First-principles data

At the LDA level, Al2ScN3 [P3m1, No. 156] (at 12 GPa) shows a calculated bandgap energy of 2.8 eV. At the r2SCAN+rVV10 level, CoTa4Si [I422, No. 97] (+0.8% uniaxial strain along [110]) shows a calculated bandgap energy of 0.0 eV. According to Hartree-Fock, TlCdFBr2 [P21/m] has a calculated bandgap energy of 10.3 eV. At the HISS level, AlFe3Ge2 [Cmmm, No. 65] shows a calculated bandgap energy of 0.0 eV. According to MS1, TaMgGe [P4/nmm, No. 129] has a calculated bandgap energy of 0.0 eV. According to HSE06+D3(BJ), Au2P2Se3S [P1, No. 1] (remark: doubtful) has a calculated bandgap energy of 0.3 eV. According to r2SCAN+SOC, hR24-tungsten triboride [R-3m, No. 166] has a calculated bandgap energy of 0.0 eV. According to PBEsol, V4SiC2P [P-6m2] has a calculated bandgap energy of 0.0 eV.